Calculated properties

When Al4Sb3As (P-43m, no. 215) is calculated with MS2 (remark: doubtful: it includes the strain energy of another functional's geometry), the enthalpy of formation is -0.30 eV/atom.

In the lab, Rb2SiF6 (Fm-3m) shows a formation enthalpy of -2838 kJ/mol (single crystal, 298 K). We ran r²SCAN+rVV10 on Rb2SiF6 (Fm-3m, no. 225) (remark: doubtful: it includes the strain energy of another functional's geometry) and found that its enthalpy of formation is -3.46 eV/atom.